## ordered Hf₀.₅Zr₀.₅O₂ [Pc], tantalum–aluminum complex (Ta_Hf–Al_Hf), polar orthorhombic phase, Hf and Zr in alternate (001) planes, charge -1, spin 1/2, about C1 symmetry, nucleus: Zr with 7 O at 2.08 to 2.29 Å, 3.39 Å from the atom with the most spin
HSE06 results
remark: hardly checked against measurements for such a metal; the isotropic part is numerically unsure by about 3 MHz; the isotropic part lacks core polarization
a_iso(⁹¹Zr): -6.57 MHz

## baddeleyite (ZrO₂), nitrogen–nitrogen complex (N_O–N_O), charge +2, spin 1, on the O site with 3 Zr at a mean 2.09 Å and the O site with 3 Zr at a mean 2.09 Å, about C1 symmetry, nucleus: Zr with 6 O at 2.08 to 2.26 Å and 1 N at 2.29 Å, 3.04 Å from the atom with the most spin
PBEsol on HSE06 geometries results
remark: the ground state is unsure; the isotropic part is numerically unsure by about 3 MHz; the isotropic part lacks core polarization
a_iso(⁹¹Zr): -22.6 MHz

## ZrSiO4 [I41/amd], P on Si's site next to a vacancy of Zr, charge 0, spin 1/2, about C1 symmetry, nucleus: Zr with 8 O at 1.97 to 2.38 Å, 2.38 Å from the atom with the most spin
r²SCAN on HSE06 geometries results
remark: this charge is never the stable one; the isotropic part is numerically unsure by about 3 MHz; the isotropic part lacks core polarization; in a test radical the isotropic part was over 25% off the all-electron value
a_iso(⁹¹Zr): 7.14 MHz